formula  system  theory  remark  result
low-density a-InGaZnO4 model with ρ = 5.53 g·cm⁻³  Zn atom (bonded to 4 O; 2.56 Å from the defect) at an O vacancy holding two H (charge 0; as two H on metals; the missing O was bonded to 1 Ga and 2 Zn; nearest metals Zn at 1.7 Å, Ga at 2.2 Å, Zn at 2.6 Å, Zn at 3.3 Å and Ga at 3.7 Å)  r²SCAN  not checked against measurements; a learned potential made the glass; includes a lasting rearrangement of the glass; with the core hole its sign may differ  initial-state ΔBE(Zn 1s) vs. the Zn mean in the defect-free film 0.11 eV; defect-induced initial-state shift in the Zn 1s binding energy of the same atom 0.48 eV
the gas-phase insertion MoCl4 + SiF2 → Mo(SiClF2)Cl3  -  ωB97X-D3(BJ)  -  q_Hirshfeld(Mo) in the product 0.50 e; q_Hirshfeld(Si) in the product 0.32 e
gaseous GeCl  -  ωB97M-V//PBE0-D3(BJ)  -  spin multiplicity of the ground state 2
gaseous GeH2(tBu)  name: (tert-butyl)dihydridogermanium  ωB97M-V//ωB97X-D3(BJ)  -  Ge 4p character of the orbital vacated on vertical ionization 73 %; C 2p character of the orbital vacated on vertical ionization 8 %; Ge 4s character of the orbital vacated on vertical ionization 8 %; H 1s character of the orbital vacated on vertical ionization 8 %; root-mean-square (RMS) radius of the orbital from which the electron is removed in vertical ionization 1.8 angstrom